Simulation summary

Calculations on LuScGa2O6 in P-3m1 with DFT (PBEsol) (remark: doubtful: the cell and its end members may not have kept one structure) yield a formation energy referenced to the P63/mmc phases of LuGaO3 and ScGaO3 of 7.070 meV atom⁻¹.